Computed values

formula, space group, theory, ΔHf [eV atom⁻¹]
Ga2CrHf6, P-62m, r²SCAN, -0.24
PbAu5K3, Imma, r²SCAN, -0.36
ZnPd3La2Ge4, P-4m2, r²SCAN, -0.82
Mg4PtZn, F-43m, r²SCAN, -0.42
HfSe, P63/mmc, r²SCAN, -1.20
NiCa4, Ibam, r²SCAN, 0.02
Au2Pd3Ti, Cmmm, r²SCAN, -0.46
cubic Laves phase Al2Ho, -, r²SCAN, -0.59
AuPt2Ir, R-3m, r²SCAN, 0.08
PtMg3Y3Si2, P-62m, r²SCAN, -0.83
La5Sn3, I4/mcm, r²SCAN, -0.83
Cu3Nb4, P6/mmm, r²SCAN, 0.01
SrCaCu2, Amm2, r²SCAN, -0.06
Pt2Co, Cmcm, r²SCAN, -0.12
Nb2TiTe2Se4, Cm, r2SCAN+rVV10, -0.88
GeVO(PO4), P-1, r2SCAN+U, -2.25
Nb4GeC3, P63/mmc, r²SCAN, -0.61
Zn2RbCs3Cl8, P-3m1, r2SCAN+rVV10, -1.98
Sc2RuAl3, P63/mmc, r²SCAN, -0.70
UPd2Na2S4, C2/m, r²SCAN, -1.17
ThZrGe2O8, I-4m2, r²SCAN, -2.85
PrLiGe2, Pnma, r²SCAN, -0.75
HoPaN2Se, I4mm, r²SCAN, -2.06
CrCoKSe3, P21/m, r²SCAN, -0.85